First-principles data

r2SCAN run on SmVSb₃ [Pbcm] finished: average volume per atom = 24.9 Å³ per atom
r2SCAN run on Pd₅Au₇(20-1) surface [C2/m] finished: specific surface energy = 1.28 J/m^2
r2SCAN run on MnGa₆ [P2₁/m] finished: mass per unit volume = 6.41 g cm⁻³, formation energy with respect to competing phases = 104 meV per atom, cohesion energy = 2.89 eV atom⁻¹, DOS at E_F = 0.38 per eV per atom
r2SCAN run on U2N2S [P-3m1] finished: mass per unit volume = 10.49 g cm⁻³, formation energy with respect to competing phases = -121 meV per atom, cohesion energy = 6.58 eV atom⁻¹, DOS at E_F = 0.81 per eV per atom